Simulation summary

Task: estimate the DFT-HSE06 result for a neutral O interstitial in ZnBi<sub>2</sub>MnO<sub>6</sub> [R3] (30-atom cell).
Answer: max. displacement of host atoms 0.901 Å

Q: What does r²SCAN+D3(BJ) give for S_i^{×} in W2VReS8 [Pmm2] (24-site supercell) (remark: doubtful: the cells may differ in a second way, such as a distortion that only some of them made, so their differences needn't come from the stated change)?
A: The max. displacement of host atoms is 1.015 Å.

Q: What does DFT-r2SCAN give for neutral C at an interstitial site in TiRuO<sub>3</sub> [R-3] (40-atom cell)?
A: The max. displacement of host atoms is 0.799 Å.

Q: What does DFT-r2SCAN give for a neutral Ni interstitial in Ra<sub>2</sub>IrNiO<sub>6</sub> [Fm-3m] (30-atom cell)?
A: The max. displacement of host atoms is 0.443 Å.

Q: What does DFT-PBEsol give for a neutral S vacancy defect (site 3 of 3) in Gd<sub>3</sub>CuSnS<sub>7</sub> [P6<sub>3</sub>] (24-atom cell)?
A: The max. displacement of host atoms is 0.356 Å.

Q: What does r²SCAN+D3(BJ) give for neutral Cu at an interstitial site in TiPt<sub>4</sub>Se<sub>8</sub>Te<sub>2</sub> [P3m1] (45-atom cell)?
A: The max. displacement of host atoms is 0.133 Å.

Q: What does DFT-r2SCAN give for a neutral Cl vacancy defect in RbCaCl<sub>3</sub> (rubidium calcium trichloride) [R3c] (30-atom cell)?
A: The max. displacement of host atoms is 0.493 Å.

Q: What does r²SCAN+D3(BJ) give for a neutral Se interstitial in ZrSn<sub>2</sub>Se<sub>6</sub> [P-3m1] (36-atom cell)?
A: The max. displacement of host atoms is 0.596 Å.

Q: What does DFT-r2SCAN give for a neutral Sr interstitial in Ba<sub>4</sub>Sr<sub>5</sub>Ir [I4/mmm] (30-atom cell)?
A: The max. displacement of host atoms is 1.502 Å.

Q: What does DFT-r2SCAN give for a neutral Ga interstitial in CsFeGaF<sub>6</sub> [P312] (27-atom cell)?
A: The max. displacement of host atoms is 0.359 Å.

Task: estimate the DFT-r2SCAN result for a neutral O interstitial in CdO [Fm-3m] (32-atom cell).
Answer: max. displacement of host atoms 0.704 Å

Q: What does r²SCAN+D3(BJ) give for a neutral Cd interstitial in CdHg<sub>2</sub>S<sub>2</sub>Se [C2] (24-atom cell)?
A: The max. displacement of host atoms is 1.129 Å.

Q: What does DFT-HSE06 give for a neutral Cd interstitial in CdHgZn6Te8 [Cm] (32-atom cell)?
A: The max. displacement of host atoms is 2.746 Å.

Task: estimate the DFT-r2SCAN result for neutral N at an interstitial site in LaNi<sub>6</sub>Ge<sub>4</sub> [P-6m2] (33-atom cell).
Answer: max. displacement of host atoms 0.330 Å

Q: What does DFT-r2SCAN give for neutral He at an interstitial site in LaZr<sub>8</sub> [I4/mmm] (27-atom cell)?
A: The max. displacement of host atoms is 0.256 Å.

Q: What does DFT-r2SCAN give for neutral O at an interstitial site in Ga<sub>3</sub>N<sub>2</sub>P [R3] (24-atom cell)?
A: The max. displacement of host atoms is 0.463 Å.

Task: estimate the DFT-PBEsol result for neutral C at an interstitial site in SrCrNiP<sub>2</sub> [I-4m2] (25-atom cell).
Answer: max. displacement of host atoms 0.030 Å

Q: What does DFT-r2SCAN give for a neutral Rb interstitial in RbSiH3 [P21/m] (30-atom cell)?
A: The max. displacement of host atoms is 1.004 Å.

Task: estimate the DFT-r2SCAN result for a neutral Po interstitial in NiAs-type nickel polonide (32-atom cell).
Answer: max. displacement of host atoms 0.550 Å

Q: What does DFT-r2SCAN give for neutral C at an interstitial site in Co<sub>2</sub>PdNi [P-6m2] (36-atom cell)?
A: The max. displacement of host atoms is 0.118 Å.

Task: estimate the DFT-r2SCAN result for a neutral Ga interstitial in Ga<sub>3</sub>Al<sub>3</sub>P<sub>4</sub>Sb<sub>2</sub> [Cm] (36-atom cell).
Answer: max. displacement of host atoms 0.182 Å

Q: What does DFT-PBEsol give for neutral H at an interstitial site in cubic lithium sulphide (48-atom cell)?
A: The max. displacement of host atoms is 0.029 Å.

Q: What does DFT-r2SCAN give for a neutral Ni interstitial in SrIrNiZn [R3m] (32-atom cell)?
A: The max. displacement of host atoms is 0.368 Å.

Task: estimate the HSE06+D3 result for neutral Ar at an interstitial site in H<sub>6</sub>CdI<sub>2</sub>C<sub>2</sub>N<sub>2</sub>O<sub>2</sub> [P-1] (30-atom cell).
Answer: max. displacement of host atoms 1.622 Å